First-principles data

compound; space group; method; magnetic moment per atom [μB per atom]
Al₄FeMn₃; P4/mmm; LDA (VWN); 0.74